When LaMgPdGe2 (I-4m2) is calculated with r2SCAN, the imaginary part of the interband dielectric function at 0.5 eV is 5.4, the imaginary part of the interband dielectric function at 0.75 eV is 21, the imaginary part of the interband dielectric function at 1 eV is 36, the imaginary part of the interband dielectric function at 1.25 eV is 24, the imaginary part of the interband dielectric function at 1.5 eV is 21 and the imaginary part of the interband dielectric function at 2 eV is 15. When LaAu4Sn6 (I-42m) is calculated with r2SCAN, the imaginary part of the interband dielectric function at 0.5 eV is 78, the imaginary part of the interband dielectric function at 0.75 eV is 77, the imaginary part of the interband dielectric function at 1 eV is 62, the imaginary part of the interband dielectric function at 1.25 eV is 53, the imaginary part of the interband dielectric function at 1.5 eV is 39 and the imaginary part of the interband dielectric function at 2 eV is 28. When kotulskite (PdTe) (P63/mmc) is calculated with r2SCAN, the imaginary part of the interband dielectric function at 3 eV is 3.7 and the imaginary part of the interband dielectric function at 5 eV is 7.8. When Zr2IrZn (P21/m) is calculated with r2SCAN, the imaginary part of the interband dielectric function at 3 eV is 14 and the imaginary part of the interband dielectric function at 5 eV is 11. We ran r2SCAN on La5Zn2In5 (C2/m) and found that its imaginary part of the interband dielectric function at 3 eV is 12 and its imaginary part of the interband dielectric function at 5 eV is 6.2. When V3GaC (Cmcm) is calculated with r2SCAN, the imaginary part of the interband dielectric function at 0.5 eV is 64, the imaginary part of the interband dielectric function at 0.75 eV is 50, the imaginary part of the interband dielectric function at 1 eV is 39, the imaginary part of the interband dielectric function at 1.25 eV is 35, the imaginary part of the interband dielectric function at 1.5 eV is 29 and the imaginary part of the interband dielectric function at 2 eV is 21. When Y2IrPtAl4 (Amm2) is calculated with r2SCAN, the imaginary part of the interband dielectric function at 3 eV is 12 and the imaginary part of the interband dielectric function at 5 eV is 8.7. We ran r2SCAN on Hf3AuCN (P-3m1) and found that its imaginary part of the interband dielectric function at 0.5 eV is 86, its imaginary part of the interband dielectric function at 0.75 eV is 54, its imaginary part of the interband dielectric function at 1 eV is 35, its imaginary part of the interband dielectric function at 1.25 eV is 26, its imaginary part of the interband dielectric function at 1.5 eV is 25 and its imaginary part of the interband dielectric function at 2 eV is 16. We ran r2SCAN on Mn3B4 (Immm) and found that its imaginary part of the interband dielectric function at 0.5 eV is 57, its imaginary part of the interband dielectric function at 0.75 eV is 40, its imaginary part of the interband dielectric function at 1 eV is 31, its imaginary part of the interband dielectric function at 1.25 eV is 26, its imaginary part of the interband dielectric function at 1.5 eV is 24 and its imaginary part of the interband dielectric function at 2 eV is 20. We ran r2SCAN on Ru2GaGe (P4/mmm) and found that its imaginary part of the interband dielectric function at 0.5 eV is 19, its imaginary part of the interband dielectric function at 0.75 eV is 5.5, its imaginary part of the interband dielectric function at 1 eV is 2.9, its imaginary part of the interband dielectric function at 1.25 eV is 1.9, its imaginary part of the interband dielectric function at 1.5 eV is 2.4 and its imaginary part of the interband dielectric function at 2 eV is 8.0. When Sc5Rh6Sn (Cmmm) is calculated with r2SCAN, the imaginary part of the interband dielectric function at 3 eV is 8.0 and the imaginary part of the interband dielectric function at 5 eV is 14. We ran r2SCAN on SrLa3Ni (Pm-3m) and found that its imaginary part of the interband dielectric function at 0.5 eV is 47, its imaginary part of the interband dielectric function at 0.75 eV is 38, its imaginary part of the interband dielectric function at 1 eV is 37, its imaginary part of the interband dielectric function at 1.25 eV is 26, its imaginary part of the interband dielectric function at 1.5 eV is 19 and its imaginary part of the interband dielectric function at 2 eV is 13. When Sc2RhPtGa4 (Amm2) is calculated with r2SCAN, the imaginary part of the interband dielectric function at 0.5 eV is 47, the imaginary part of the interband dielectric function at 0.75 eV is 30, the imaginary part of the interband dielectric function at 1 eV is 23, the imaginary part of the interband dielectric function at 1.25 eV is 19, the imaginary part of the interband dielectric function at 1.5 eV is 24 and the imaginary part of the interband dielectric function at 2 eV is 17. When Mg2IrPd (P4/mmm) is calculated with r2SCAN, the imaginary part of the interband dielectric function at 3 eV is 8.7 and the imaginary part of the interband dielectric function at 5 eV is 5.8. We ran r2SCAN on Ca2ScAu2 (P4/mbm) and found that its imaginary part of the interband dielectric function at 0.5 eV is 53, its imaginary part of the interband dielectric function at 0.75 eV is 53, its imaginary part of the interband dielectric function at 1 eV is 37, its imaginary part of the interband dielectric function at 1.25 eV is 31, its imaginary part of the interband dielectric function at 1.5 eV is 29 and its imaginary part of the interband dielectric function at 2 eV is 15. We ran r2SCAN on Sr4Pd3Pt (Pmm2) and found that its imaginary part of the interband dielectric function at 3 eV is 8.9 and its imaginary part of the interband dielectric function at 5 eV is 4.6. We ran r2SCAN on antiperovskite Mn3InN (Pm-3m) and found that its imaginary part of the interband dielectric function at 0.5 eV is 47, its imaginary part of the interband dielectric function at 0.75 eV is 18, its imaginary part of the interband dielectric function at 1 eV is 15, its imaginary part of the interband dielectric function at 1.25 eV is 17, its imaginary part of the interband dielectric function at 1.5 eV is 16 and its imaginary part of the interband dielectric function at 2 eV is 13. When ZrCu3Zn9 (C2/m) is calculated with r2SCAN, the imaginary part of the interband dielectric function at 0.5 eV is 92, the imaginary part of the interband dielectric function at 0.75 eV is 62, the imaginary part of the interband dielectric function at 1 eV is 44, the imaginary part of the interband dielectric function at 1.25 eV is 32, the imaginary part of the interband dielectric function at 1.5 eV is 25 and the imaginary part of the interband dielectric function at 2 eV is 15. When VCr2Ir3 (Cmmm) is calculated with r2SCAN, the imaginary part of the interband dielectric function at 3 eV is 27 and the imaginary part of the interband dielectric function at 5 eV is 9.8. We ran r²SCAN+rVV10 on SrSnSb (Cmcm) and found that its imaginary part of the interband dielectric function at 0.5 eV is 15, its imaginary part of the interband dielectric function at 0.75 eV is 12, its imaginary part of the interband dielectric function at 1 eV is 11, its imaginary part of the interband dielectric function at 1.25 eV is 11, its imaginary part of the interband dielectric function at 1.5 eV is 6.6 and its imaginary part of the interband dielectric function at 2 eV is 7.8. We ran r2SCAN on ordered Hf0.5Zr2.5Ru2 (P4/mmm) and found that its imaginary part of the interband dielectric function at 3 eV is 18 and its imaginary part of the interband dielectric function at 5 eV is 12. When PdAuO2 (C2/m) is calculated with r2SCAN, the imaginary part of the interband dielectric function at 3 eV is 7.9 and the imaginary part of the interband dielectric function at 5 eV is 5.5. We ran r2SCAN on Nb3V8Mo (P3m1) and found that its imaginary part of the interband dielectric function at 0.5 eV is 66, its imaginary part of the interband dielectric function at 0.75 eV is 52, its imaginary part of the interband dielectric function at 1 eV is 54, its imaginary part of the interband dielectric function at 1.25 eV is 47, its imaginary part of the interband dielectric function at 1.5 eV is 47 and its imaginary part of the interband dielectric function at 2 eV is 39. When Ni2RhCu (I4/mmm) is calculated with r2SCAN, the imaginary part of the interband dielectric function at 3 eV is 12 and the imaginary part of the interband dielectric function at 5 eV is 4.6.